amorphous As2Se3, reaction As-Se + NH3 → As-NH2 + H-Se of one molecule with one As-Se bond, at one 2.42 Å bond picked as typical, with the attacked As bonded to 3 Se, and the leaving Se to 2 As at an angle of 100° to the bond, in the product
functional: r2SCAN+rVV10
remark: a learned potential made the glass
net Bader charge of the arsenic atom under attack: 0.87 e
net atomic charge of the leaving Se from Bader analysis: -0.15 e
net atomic charge of the molecule's N from Bader analysis: -1.29 e
net atomic charge of the transferred H from Bader analysis: 0.00 e